MACE-MPA-0 (machine-learned potential) predicts that Au replacing Co (AuCo) (13-fold site) in ScTi2Co3 (P4/mmm) (on 1 of 12 sublattice sites) has a substitution energy of 0.14 eV.